Simulation summary

When BaNd2O4 (space group Pnma) is calculated with r2SCAN meta-GGA, the electronic permittivity is 4.21, the lowest optical vibration at Γ is 47 cm⁻¹ and the highest vibration at Γ, with the longitudinal shift is 571 cm⁻¹.
We ran r²SCAN+rVV10 on S2Sb3Te (space group P-3m1) and found that its net moment is 0.00 μB/atom.
When a (010)-oriented surface of Se4SnZr (space group Imm2) is calculated with r²SCAN+rVV10, the surface energy is 0.34 J/m2.
We ran HSE06 hybrid DFT on F5KNaNbO (space group P4/nmm) and found that its theoretical band gap is 6.50 eV.
When HfVCl6 (space group P-31c) is calculated with r²SCAN+U+rVV10, the share of the heat-carrying phonons' scattering that is by four-phonon collisions at 300 K by the Boltzmann equation in r2SCAN+U is 11.0 % and the free path beyond which half of the heat is carried at 300 K by the Boltzmann equation in r2SCAN+U is 21.5 nm.
When Y2Nb2C3 (space group C2/m) is calculated with anisotropic Eliashberg theory in r²SCAN, the superconducting temperature by anisotropic Eliashberg theory in r2SCAN, with any correction for spin-orbit coupling is 0.7 K.
We ran r²SCAN+rVV10 on Ba9Bi4H (space group I4/m) and found that its density is 6.04 g/cm³, its energy above competing phases is 59 meV/atom, its cohesive energy is 3.23 eV/atom and its states at Fermi level is 0.09 per eV per atom.
We ran Boltzmann equation in the hybrid HSE06, with Ir's mass set to 40 on Cs4IrO4 (space group C2/m) (temperature: 300, mass of: Ir, mass: 40.0) (remark: without scattering by spins) and found that its mean lattice thermal conductivity at 300 K by the Boltzmann equation in HSE06, with one element's mass changed is 0.73 W/(m K), its lattice thermal conductivity in its best direction at 300 K by the Boltzmann equation in HSE06, with one element's mass changed is 0.89 W/(m K), its lattice thermal conductivity in its worst direction at 300 K by the Boltzmann equation in HSE06, with one element's mass changed is 0.45 W/(m K), its ratio of the best direction's lattice thermal conductivity to the worst's at 300 K by the Boltzmann equation in HSE06, with one element's mass changed is 1.96, its mean lattice thermal conductivity with one isotope of each element at 300 K by the Boltzmann equation in HSE06, with one element's mass changed is 0.73 W/(m K) and its lattice thermal conductivity along a at 300 K by the Boltzmann equation in HSE06, with one element's mass changed is 0.56 W/(m K).
We ran HSE06+D3 on K2S7Sb4 (space group C2/c) and found that its theoretical least direct gap is 2.09 eV, its theoretical band gap with spin-orbit coupling is 1.83 eV, its density is 3.99 g/cm³ and its energy above competing phases is -3 meV/atom.
We ran TASK on ordered CuIn0.5Al0.5S2 (space group I-4) and found that its theoretical excess of the least direct gap over the band gap in TASK is 0.00 eV.
When MnSb2 (space group I4/mcm) is calculated with r2SCAN meta-GGA, the density is 7.38 g/cm³, the energy above competing phases is 158 meV/atom, the cohesive energy is 2.76 eV/atom and the states at Fermi level is 0.42 per eV per atom.
We ran r2SCAN meta-GGA on AgGaMgSe3 (space group I-42d) and found that its electronic permittivity by r2SCAN is 6.17.
When Al2S4Sr (space group Cccm) is calculated with r2SCAN meta-GGA, the lattice thermal conductivity along a at 300 K by the Boltzmann equation in r2SCAN is 8.28 W/(m K), the lattice thermal conductivity along b at 300 K by the Boltzmann equation in r2SCAN is 2.38 W/(m K), the lattice thermal conductivity along c at 300 K by the Boltzmann equation in r2SCAN is 2.29 W/(m K), the free path beyond which half of the heat is carried at 300 K by the Boltzmann equation in r2SCAN is 14.9 nm, the mean lattice thermal conductivity with one isotope of each element at 300 K by the Boltzmann equation in r2SCAN is 4.35 W/(m K) and the share of the heat-carrying phonons' scattering that is by four-phonon collisions at 300 K by the Boltzmann equation in r2SCAN is 9.0 %.
When LiMgPtGe (space group F-43m) is calculated with DFT (PBEsol), the shear modulus is 39 GPa and the Young's modulus is 104 GPa.
We ran r²SCAN+rVV10 on BNb2Sn (space group P6_3/mmc) and found that its energy of formation is -0.50 eV/atom.
We ran HSE06 hybrid DFT on Na4PbSe6Si2 (space group C2) and found that its theoretical least direct gap is 2.81 eV and its theoretical band gap with spin-orbit coupling is 2.28 eV.